DFT results

1. tetragonal strontium iron germanide SrFeGe3 in I4mm, tetragonal: r²SCAN elastic constant (C11) 119 GPa, elastic constant (C12) 40.3 GPa, elastic constant (C13) 44.4 GPa, elastic constant (C33) 129 GPa, elastic constant (C44) 36.8 GPa, elastic constant (C66) 35.8 GPa
2. orthorhombic cesium cadmium hydride CsCdH in Cmcm, orthorhombic: r2SCAN+rVV10 mean Bader charge (Cs) 0.70 e, mean Bader charge (Cd) -0.12 e, mean Bader charge (H) -0.58 e
3. Zn2Y (Fe6ZnBaO11): r2SCAN+U electrons per atom (filled shells, O 2p) 5.2, band centre from the valence band top (filled shells, O 2p) -3.10 eV
4. rhombohedral UOBr in R-3m, rhombohedral: HSE calculated band gap 0.29 eV
5. rhombohedral yttrium magnesium phosphide Y2MgP in R-3m, rhombohedral: r2SCAN+rVV10 plasma frequency 2.74 eV, rms Fermi velocity 3.66 ×10⁵ m/s, resistivity times mean free path 26.3 ×10⁻¹⁶ Ω m², lowest plasma frequency 1.84 eV, highest plasma frequency 3.09 eV, resistivity times mean free path along best axis 21.4 ×10⁻¹⁶ Ω m²
6. triclinic C11H9FN2O3 in P-1, triclinic: r2SCAN+rVV10 electron density of states mass 7.6 m_e, effective density of conduction states at 300 K 5.2e+20 per cm³, distance to the next conduction band 0.03 eV, hole mass 14 m_e, hole density of states mass 10 m_e, effective density of valence states at 300 K 8.4e+20 per cm³
7. monoclinic intermetallic Sc2Rh3Zn2 in C2/m, monoclinic: r²SCAN reflectance (450 nm) 42 %, reflectance (550 nm) 49 %, reflectance (633 nm) 56 %, reflectance (650 nm) 56 %
8. tetragonal strontium cadmium germanide SrCd2Ge2 in I4/mmm, tetragonal: r²SCAN field gradient Vzz (Ge) 7.35 ×10²¹ V/m², field gradient's asymmetry (Ge) 0.00, quadrupole coupling size (Ge) 34.8 MHz, highest NQR line (Ge) 5.80 MHz
9. triclinic C18H14CuN8O8S2 in P-1, triclinic: r2SCAN+rVV10 nearest neighbours (N–H) 1.03 Å, nearest neighbours (C–H) 1.08 Å, nearest neighbours (C–O) 1.23 Å, nearest neighbours (C–N) 1.32 Å, nearest neighbours (C–S) 1.72 Å, nearest neighbours (Cu–N) 1.95 Å
10. rhombohedral Sr2OCN2 in R-3m, rhombohedral: r²SCAN bulk over shear modulus 4.23, longitudinal sound speed 5.10 km/s, transverse sound speed 2.16 km/s, mean sound speed 2.44 km/s, Debye temperature 284 K, minimum lattice thermal conductivity 0.80 W/(m K)
11. tetragonal intermetallic MnIr2Pt in P4/mmm, tetragonal: r²SCAN states at the Fermi level per eV per atom of its element (Mn 3d) 0.36, states at the Fermi level per eV per atom of its element (Ir 5d) 0.83, states at the Fermi level per eV per atom of its element (Pt 5d) 0.38
12. monoclinic RhLa3NTe in P2_1/m, monoclinic: r2SCAN+rVV10 electrons per atom (filled shells, La 5d) 1.8, band centre from the Fermi level (filled shells, La 5d) -2.65 eV, electrons per atom (filled shells, La 4f) 0.2, band centre from the Fermi level (filled shells, La 4f) -2.24 eV, electrons per atom (filled shells, Rh 4d) 8.4, band centre from the Fermi level (filled shells, Rh 4d) -2.42 eV
13. orthorhombic intermetallic La2Ni3Cu in Fmmm, orthorhombic: r²SCAN formation energy -0.23 eV/atom
14. K2Pd2US4 in C2/m: r²SCAN nearest neighbours (Pd–S) 2.38 Å, nearest neighbours (U–S) 2.65 Å, nearest neighbours (K–S) 3.25 Å
15. tetragonal ytterbium yttrium sulfide YbY2S4 in I-42d, tetragonal: r²SCAN electron mass (in the ab plane) 0.60 m_e, electron mass (along c) 0.69 m_e
16. monoclinic La6N5S in C2/m, monoclinic: r²SCAN electrons per atom (filled shells, S 3p) 4.4, band centre from the Fermi level (filled shells, S 3p) -4.21 eV